Simulation summary

Formula	Space group	Case	Theory	Remark	Result
Ta(NtBu)(NEt2)3 adsorbed on TiN(111), with a full layer of O in the places of the next N, and H on one O in three	-	coverage 0.62 per nm², intact	r2SCAN+rVV10	an idealized termination; at best metastable, as a reacted form is lower in r2SCAN+rVV10	adsorption-induced deformation energy of the surface 0.21 eV; adsorbate deformation energy 0.34 eV; adsorbate-surface interaction energy E_int at the adsorbed geometry -2.04 eV; E_ads,nl (nonlocal dispersion part of the adsorption energy) -1.05 eV
bare Cu(111) slab	-	reaction HfCl4 → HfCl3* + Cl* at a full inhibitor layer of butylamine (bound by BuNH2 → C4H10N* + ½ H2; 6.1 per nm²), 1.48 nm² cell	r2SCAN+rVV10	not checked against measurements; a product has no bond to the surface, and might desorb; includes a rearrangement of the surface; the inhibitors move aside, over an unknown barrier	reaction energy from the separated reactants to the adsorbed products -1.05 eV
gas-phase reaction SiMe3(tBu) → SiMe3 + tBu	-	-	a collision-limit estimate on ωB97M(2)//PBE0-D3(BJ)	not checked against measurements	log10 of an upper bound on the high-pressure rate constant in s⁻¹ at 200 °C -18.4; log10 of an upper bound on the high-pressure rate constant in s⁻¹ at 300 °C -11.6; log10 of an upper bound on the high-pressure rate constant in s⁻¹ at 400 °C -6.9
initially bare Ru(0001), after adsorbing 1.3 Br per nm²	-	reaction HBr(g) → Br(surface) + 1/2 H2(g), 0.76 nm² cell	rev-vdW-DF2//r2SCAN+rVV10	r2SCAN+rVV10 missed its lab check	mean ΔE_rxn from zero up to this coverage -2.03 eV
amorphous Al2O3 film surface with an areal OH density of 7.2/nm²	-	reaction MoCl5 → MoCl4* + Cl* at a full inhibitor layer of CF3C2H4SH (bound by CF3C2H4SH + OH* → C3H4SF3* + H2O; 2.7 per nm²), 1.11 nm² cell, gas at 10 Pa	transition-state theory on HSE06-D3(BJ)//r2SCAN+rVV10	not checked against measurements; from a constrained structure, not a true saddle; one patch of a glass that a learned potential made; the slab has a lower form; with estimated vibrations	log10 of the rate constant from the adsorbed state in s⁻¹ at 400 °C 1.3
Gd-doped 180° (100) domain wall (Gd on the Hf site) in the polar orthorhombic Pca2_1 phase of HfO2	-	with the tetragonal pattern reversed and the polar layers in register, charge -1, defect at (0, 0, 0) of the non-polar parent's cell, one defect per 51 Å² of wall, wall moving with oxygen crossing the cation plane	LDA on r2SCAN+rVV10 geometries	not checked against measurements	ΔE‡ for motion of the undefected domain wall, same area of wall 0.124 eV
complex of one oxygen vacancy and added NH near the boundary between an amorphous SiO2 film and the underlying amorphous InGaZnO4 (atomistic model 2)	-	0.5 Å into the amorphous InGaZnO4 from interface 1	HISS	one site in one model; shallow levels aren't counted; the passivant doesn't stay bonded at the defect; includes a wider rearrangement of the stack	equilibrium charge state for EF = E_VBM of a-InGaZnO4 4 e; equilibrium charge state at EF = EC in a-InGaZnO4 0.00 e
a-Si3N4 surface at coverages of 4.3 nm⁻² for NH2 and 4.3 nm⁻² for NH	-	etch step (*N)2SiF2 + H2O(g) → (*N)SiF2(OH) + *NH (H2O breaking the Si-N back bond; once the site has reacted with 1 HF; the site also has a dative bond to *NH), at the Si that starts bonded to F at 1.64, F at 1.68, N at 1.86, N at 1.96 and N at 1.97 Å, whose 1.96 Å bond breaks, 1.16 nm² cell	HSE06-D3(BJ)//r2SCAN+rVV10	r2SCAN+rVV10 missed its lab check on barriers; a barrierless path may exist; a higher saddle may lie on the way; its edge-sharing tetrahedra may be unusually reactive; one patch of a glass that a learned potential made; one site of one small amorphous model; other bonds change too; the saddle covers only a later part of the step; the saddle covers only part of the step; the surface is metastable, as it has a lower form	reverse activation energy 2.03 eV
amorphous SiO2 film surface with an areal OH density of 4.1/nm²	-	reaction O-H* + B2H6 → O-BH2* + BH3* + H2 (with further changes of bonds), 1.45 nm² cell	HSE06-D3(BJ)//r2SCAN+rVV10	not checked against measurements; one patch of a glass that a learned potential made; other bonds change too; the slab has a lower form	reaction energy from the separated reactants to the adsorbed products -0.05 eV; reaction energy from the separated reactants to the separated products 0.19 eV; product desorption energy 0.24 eV
the first intermediate in the aqueous cleavage of the Si-N bond of Si(NH2)3-NHSiH3 (a cluster model of silicon nitride) by acetic acid	-	3 further explicit waters, etchant at 1 mol/L, associative path; at this point: adduct	ωB97M-V/SMD//B3LYP-D4	-	Si–N(leaving group) Wiberg bond index 0.72; partial charge on the central Si from IAO population analysis 1.71 e; net atomic charge of the leaving N from IAO population analysis -1.18 e; WBI(Si–O, new bond) 0.54
an O vacancy in amorphous Ga-Zn oxide (Ga:Zn = 1:1)	-	mean over 15 sites with 2 Ga + 1 Zn around the O site, Fermi level at the conduction band minimum, against ½O2	HSE06 hybrid DFT	a learned potential made the glass; not checked against measurements	charged-state formation energy (q = +2) 4.59 eV
Nb(110) with 3.3×10¹⁴ Br/cm² on its terrace	-	etch step *NbBr3 + *Br → NbBr4(g) (the Nb is an adatom, and takes Br from the terrace), 1.23 nm² cell	rev-vdW-DF2//r2SCAN+rVV10	not checked against measurements	reaction energy, final state the adsorbed product in its most stable form found 0.09 eV
HfZrO4	Pc	interstitial H next to interstitial O, polar orthorhombic phase, Hf and Zr in alternate (001) planes, charge -3	r2SCAN meta-GGA	such values missed their lab check	initial-state chemical shift of the oxygen 1s binding energy for one atom 4.3 Å from the centre of the defect, referenced to the perfect lattice -0.70 eV
polar dissociation of an isolated CoBr2 molecule to CoBr⁺ and Br⁻ by electron impact	-	-	ωB97M-V//ωB97X-D3(BJ)	not checked against measurements	thermochemical threshold Eth(0 K) 8.86 eV
isolated system of one neutral beryllium atom and one neutral aluminum atom	-	lowest electronic state found, relative to the separate atoms	scalar-relativistic ωB97M-V	not checked against measurements	V(r = 0.6 Å) 107.9 eV; V(r = 0.7 Å) 67.34 eV; V(r = 0.8 Å) 44.49 eV; V(r = 0.9 Å) 31.07 eV; V(r = 1 Å) 22.62 eV; V(r = 1.1 Å) 16.88 eV
germanium-I	-	V_Ge-O_i, at the measured lattice, charge -1, spin 1/2, about Cs symmetry, nucleus: Ge with 4 Ge at 2.47 to 2.55 Å, 2.55 Å from the atom with the most spin	HSE06 hybrid DFT	probably depends on the cell's size; sensitive to the k-mesh	Voronoi atomic spin population ρ 0.051 electrons; l = 0 projected spin population in the atom's PAW sphere 0.009 electrons; integrated p spin density inside the atomic PAW sphere 0.016 electrons; d-projected spin magnetization within the atom's PAW sphere 0.002 electrons
bilayer HfSe2 stacked AbC AcB with one layer rotated in plane by 180°	-	at +2% biaxial strain, sites lettered from the bottom, anions in capitals	rev-vdW-DF2 with spin-orbit coupling	not checked against measurements	vacuum-aligned VBM at Γ (upper-side vacuum) -5.592 eV; proportion of the valence-band-edge state localised in layer 1 from the bottom 75 %; proportion of the valence-band-edge state localised in layer 2 from the bottom 25 %; CBM energy at the M point referenced to the top-surface vacuum level -5.121 eV; layer 1 contribution to the CBM (layers counted from the bottom) 10 %; layer 2 contribution to the CBM (layers counted from the bottom) 90 %
a Si dangling bond (backed by two N and one O) near the interface of Si2N2O on Si(001)	-	3.5 Å into the amorphous Si2N2O from interface 1, total charge 0, reaction: Si-H + HF → Si-F + H2	HISS	one path at one site in one model; not checked against measurements	IS energy vs. isolated neutral passivated site + HF(g) 0.05 eV; transition-state energy relative to the isolated neutral passivated site and gas-phase HF 1.68 eV; ΔE(∞), reactants and products each at infinite separation -1.16 eV
aqueous equilibrium [SbCl3(OH)]⁻ + Cl⁻ + H⁺ ⇌ [SbCl4(H2O)]⁻	-	-	ωB97M-V/SMD//B3LYP-D4 with no outer waters and a literature proton hydration energy	not checked against measurements, and ωB97M-V/SMD's mean absolute error on binding constants is 8.1 log units	logarithmic equilibrium constant log K at 25 °C 2.4; standard reaction free energy ΔG° at 25 °C -13.7 kJ/mol
dissociation of adsorbed Si2Cl6 into 2 adsorbed SiCl3 on Si-terminated PtSi(011) (lattice parameters b < a < c)	-	-	harmonic transition-state theory on rev-vdW-DF2	this method missed its lab check on barriers; DFT didn't follow the whole path	log10 of the forward rate coefficient in s⁻¹ at 200 °C 7.7; log10 of the forward rate coefficient in s⁻¹ at 300 °C 8.5; log10 of the forward rate coefficient in s⁻¹ at 400 °C 9.1; common logarithm of the rate constant of the back reaction in s⁻¹ per site, at 300 °C and unit coverages -6.5; log10 of the reactive sticking probability at 300 °C -4.4
hydroxylated monoclinic HfO2(-111), with 2.3 terminal OH and 2.3 bridging OH per nm², after adsorbing 4.6 HCl per nm²	-	reaction HCl(g) → HCl(surface, split or whole), 1.31 nm² cell	RPBE//r2SCAN+rVV10	not checked against measurements	mean ΔE_rxn from zero up to this coverage -0.82 eV; mean energy of reaction for raising the coverage from 3.1 per nm² to this value -0.35 eV
sphalerite zinc telluride	-	Cu_i center	HSE06 hybrid DFT	-	dNN(Cu–Te) at q = +1 2.59 angstrom
non-crystalline InGaZnO4 formed by cooling at 270 kelvin per picosecond	-	Ga atom (bonded to 4 O at 1.83 to 1.89 Å) (the higher in coupling of 2 such), defect-free, quenched sample 4	r2SCAN with semicore states	such values missed their lab check; a learned potential made the glass	C_Q (e²qQ/h) of ⁷¹Ga 15.1 MHz
gas-phase oxidative addition of H2O to Rh(CH2CHCH2)(CO)2 to form RhH(CH2CHCH2)(OH)(CO)2	-	-	r2SCAN-D4//ωB97X-D3(BJ)	the same calculation in ωB97M-V missed its lab check on transition metals' reaction enthalpies; a species has a lower, rearranged form	ΔrH(298 K) 79.4 kJ/mol